Simulation summary

cubic iron [Fm3̄m]
functional: PBEsol+SOC
density of states within about 0.2 eV of the Fermi level: 1.640 states/eV per atom
largest orbital moment on one atom, in size: 0.010 μB

cubic KPbTa₂O₆ [Fm3̄m]
functional: r²SCAN
density of states within about 0.2 eV of the Fermi level: 0.242 states/eV per atom
shear modulus (Hill average): 94.47 GPa
Young's modulus (Hill average): 246.3 GPa
elastic constant C11: 414.2 GPa
elastic constant C12: 106.1 GPa
elastic constant C44: 67.35 GPa

rhombohedral AlBSb₂ [R3m], +1.5% biaxial strain parallel to (101̄0)
functional: PBEsol
density of states within about 0.2 eV of the Fermi level: 0.067 states/eV per atom
energy relative to the unstrained cell: 4.895 meV/atom
mean in-plane stress, positive in tension: 2.192 GPa

CaAuCd3 [I4mm]
functional: LAK
density of states within about 0.2 eV of the Fermi level: 0.454 states/eV per atom

rhombohedral Zr₂AgGa₃ [R3̄m]
functional: SCAN
density of states within about 0.2 eV of the Fermi level: 0.515 states/eV per atom

A15 trivanadium silicide [Pm3̄n], [111] axis strained by +1.5%, remaining dimensions unchanged
functional: r²SCAN
density of states within about 0.2 eV of the Fermi level: 1.428 states/eV per atom
uniaxial stress, positive in tension: 4.148 GPa

Co4Ni [Immm], -0.8% biaxial strain in the (100) plane
functional: PBEsol
density of states within about 0.2 eV of the Fermi level: 1.089 states/eV per atom
spin polarisation near the Fermi level: -72.36 %
largest spin moment on one atom: 1.613 μB
energy relative to the unstrained cell: 2.034 meV/atom
mean in-plane stress, positive in tension: -3.877 GPa

Y2Rh4In3 [P-3m1]
functional: r²SCAN
density of states within about 0.2 eV of the Fermi level: 0.274 states/eV per atom

Mn3B4 [Immm], +1% biaxial strain in the (010) plane
functional: PBEsol
density of states within about 0.2 eV of the Fermi level: 0.632 states/eV per atom
spin polarisation near the Fermi level: 18.31 %
largest spin moment on one atom: 1.729 μB
energy relative to the unstrained cell: 2.385 meV/atom
mean in-plane stress, positive in tension: 4.826 GPa
experiment: unstrained Mn3B4 (Immm): ordered moment = 0.44 μB (powder, for Mn, Mn at 4(g) site, neutron diffraction)

orthorhombic Ta₇W [Cmmm], +2% [100] uniaxial strain
functional: r²SCAN
density of states within about 0.2 eV of the Fermi level: 1.170 states/eV per atom
energy relative to the unstrained cell: 3.271 meV/atom
uniaxial stress, positive in tension: 2.764 GPa

TiNbS [P4/nmm]
functional: GFN1-xTB (tight binding)
remark: doubtful: it relaxed to a cell whose proportions differ from the given one's by over 8%
density of states within about 0.2 eV of the Fermi level: 1.934 states/eV per atom
shear modulus (Hill average): 65.90 GPa
Young's modulus (Hill average): 163.5 GPa
elastic constant C11: 145.1 GPa
elastic constant C12: 75.03 GPa
elastic constant C13: 69.75 GPa

tetragonal AgCu₂I₄ [P4̄2m], biaxially strained by +2% in the (110) plane, cell otherwise fixed
functional: GFN1-xTB (tight binding)
density of states within about 0.2 eV of the Fermi level: 1.320 states/eV per atom
energy relative to the unstrained cell: 4.355 meV/atom
mean in-plane stress, positive in tension: 0.881 GPa

rhombohedral ordered Ga₀.₂₅Al₀.₇₅P₀.₂₅Sb₀.₇₅ [R3m]
functional: PBEsol
density of states within about 0.2 eV of the Fermi level: 0.044 states/eV per atom

hexagonal DyCu₃B₂ [P6/mmm]
functional: PBEsol+SOC
remark: doubtful
density of states within about 0.2 eV of the Fermi level: 1.461 states/eV per atom

Ru2B3 [P63/mmc]
functional: LDA
density of states within about 0.2 eV of the Fermi level: 0.209 states/eV per atom

hexagonal SbSe₂ [P6₃/mmc]
functional: HSE06+D3(BJ)
density of states within about 0.2 eV of the Fermi level: 0.426 states/eV per atom